Calculated properties

Crystal & Case & Functional & Remark & Se 3d core-level binding energy shift relative to substitutional Se on the As site in charge state +1 [eV] \\
\hline
ZB GaAs & selenium–hydrogen complex (Se_As–H_i), charge 0, atom: Se with 3 Ga at 2.49 Å, part of the defect & HSE06 ΔSCF on r2SCAN geometries & such values missed their lab check, which had only other elements; one k-point can split like atoms by about 0.3 eV & -0.70 \\